DFT results

r2SCAN+U gives NpBa2KO5 in #71 a largest spin moment within a sphere of 1.84 μB.